Calculated properties

RaBa(O$_{2}$)$_{2}$ (No. 62), (401) facet; r²SCAN+rVV10; ionization potential (semilocal DFT): 4.02 eV; semilocal EA: 0.58 eV
MgRu4Os2Al2Si7 (P-1), (10-1) surface; r2SCAN (remark: about 0.9 eV more on a face of like energy); ionization potential (semilocal DFT): 3.35 eV; semilocal EA: 3.05 eV
KNa$_{2}$BiO$_{4}$ (No. 13), (10$\bar{1}$) facet, against: water; r²SCAN+rVV10; ionization potential (semilocal DFT): 5.13 eV; semilocal EA: 3.32 eV
Na$_{2}$SrTeI$_{2}$ (No. 139), (001) facet, against: InP; r²SCAN+rVV10; ionization potential (semilocal DFT): 4.90 eV; semilocal EA: 2.12 eV
BiScO$_{4}$ (No. 65), (010) facet; r²SCAN+rVV10; ionization potential (semilocal DFT): 7.76 eV; semilocal EA: 6.99 eV
Rb2BaHfO4 (P2/c), (10-1) surface; r²SCAN+rVV10; ionization potential (semilocal DFT): 3.62 eV; semilocal EA: 0.06 eV
MgAl2TeSe3 (Cm), (11-1) surface, against: water; r²SCAN+rVV10 (remark: about 0.9 eV less on a face of like energy); ionization potential (semilocal DFT): 6.02 eV; semilocal EA: 4.04 eV
Cs$_{3}$InI$_{4}$ (No. 229), (110) facet, against: Si; r²SCAN+rVV10 (remark: about 0.9 eV more on a face of like energy; the crystal distorts in a learned potential); ionization potential (semilocal DFT): 4.89 eV; semilocal EA: 2.04 eV
Ga$_{3}$AlO$_{6}$ (No. 33), (010) facet; r²SCAN+rVV10; ionization potential (semilocal DFT): 8.11 eV; semilocal EA: 4.44 eV
TlAsO$_{3}$ (No. 148), (0001) facet; r²SCAN+rVV10; ionization potential (semilocal DFT): 5.22 eV; semilocal EA: 2.43 eV
In$_{2}$(O$_{2}$)F$_{4}$ (No. 12), (001) facet; r²SCAN+rVV10; ionization potential (semilocal DFT): 7.61 eV; semilocal EA: 5.28 eV
CsAl$_{3}$Sb$_{2}$Te$_{2}$ (No. 15), (001) facet; r²SCAN+rVV10; ionization potential (semilocal DFT): 3.99 eV; semilocal EA: 2.38 eV
VF$_{4}$ (No. 14), (100) facet; r²SCAN+rVV10; ionization potential (semilocal DFT): 8.41 eV; semilocal EA: 6.90 eV
TiLiNaCl6 (#148), (0001) surface; r²SCAN+rVV10; ionization potential (semilocal DFT): 8.26 eV; semilocal EA: 5.57 eV
Cs3Li2GeAs3 (C2/m), (001) surface; r²SCAN+rVV10; ionization potential (semilocal DFT): 1.61 eV; semilocal EA: 0.50 eV
NaTlF$_{4}$ (No. 186), (10$\bar{1}$0) facet; r2SCAN; ionization potential (semilocal DFT): 9.47 eV; semilocal EA: 6.27 eV
GaAl$_{3}$Ge$_{4}$As$_{4}$O$_{24}$ (No. 35), (110) facet; r²SCAN+rVV10; ionization potential (semilocal DFT): 8.61 eV; semilocal EA: 6.10 eV
Cs$_{3}$Li$_{2}$CuSeS$_{2}$ (No. 59), (001) facet; r²SCAN+rVV10; ionization potential (semilocal DFT): 1.16 eV; semilocal EA: -0.42 eV
Sr3ONF (Pnma), (001) surface; r2SCAN; ionization potential (semilocal DFT): 2.71 eV; semilocal EA: 0.47 eV
Lu$_{2}$Sc$_{2}$C$_{3}$ (No. 199), (100) facet; r²SCAN+rVV10; ionization potential (semilocal DFT): 3.29 eV; semilocal EA: 2.63 eV
NaLiAc$_{2}$O$_{2}$Te$_{2}$ (No. 129), (001) facet; r²SCAN+rVV10; ionization potential (semilocal DFT): 3.59 eV; semilocal EA: 0.77 eV
Li3TlGa2O6 (P-31m), (0001) surface; r²SCAN+rVV10; ionization potential (semilocal DFT): 6.93 eV; semilocal EA: 4.99 eV
Ga$_{2}$AlGe$_{3}$As$_{3}$O$_{18}$ (No. 149), (0001) facet, against: Si; r²SCAN+rVV10; ionization potential (semilocal DFT): 9.59 eV; semilocal EA: 6.70 eV
Cd5H2F12 (C2/m), (001) surface; r²SCAN+D3; ionization potential (semilocal DFT): 9.83 eV; semilocal EA: 5.76 eV
V$_{2}$Mo$_{2}$O$_{11}$ (No. 1), (1$\bar{1}$0) facet; r²SCAN+rVV10; ionization potential (semilocal DFT): 8.16 eV; semilocal EA: 6.62 eV
CsMo$_{2}$O$_{4}$F$_{5}$ (No. 15), (110) facet; r²SCAN+rVV10; ionization potential (semilocal DFT): 7.86 eV; semilocal EA: 4.22 eV
NiGe$_{2}$O$_{6}$ (No. 136), (110) facet; r²SCAN+rVV10; ionization potential (semilocal DFT): 7.92 eV; semilocal EA: 7.54 eV
Li4GaAl3Te4Se4 (P1), (010) surface, against: water; r²SCAN+rVV10; ionization potential (semilocal DFT): 5.93 eV; semilocal EA: 3.46 eV
KInS2 (I4/mcm), (100) surface, against: water; r²SCAN+rVV10; ionization potential (semilocal DFT): 6.36 eV; semilocal EA: 3.54 eV
Zr$_{2}$VW$_{2}$ReO$_{16}$ (No. 2), (001) facet; r²SCAN+rVV10; ionization potential (semilocal DFT): 8.89 eV; semilocal EA: 7.50 eV
LaHfTaO$_{6}$ (No. 19), (201) facet, against: GaAs; r2SCAN; ionization potential (semilocal DFT): 6.43 eV; semilocal EA: 1.89 eV
V$_{2}$O$_{5}$ (No. 12), (001) facet; r²SCAN+rVV10; ionization potential (semilocal DFT): 9.81 eV; semilocal EA: 9.08 eV; vs experimental value: V2O5 (Pmmn): electron affinity = 6.46 eV